According to r²SCAN, WMoCr2Rh6 [P21/m] has a maximum atomic magnetic moment μ_max of 2.69 Bohr magnetons, a saturation magnetization of 0.00 T, a magnitude of the spin polarization at the Fermi level of 0.0 % and an energy change from FM to the most stable non-FM ordering of -185 meV per magnetic atom.
At the r²SCAN+U level, CoF₃ (cobalt(III) fluoride) [I4/mmm, tetragonal] shows a net spin moment of 0.00 Bohr magnetons per atom.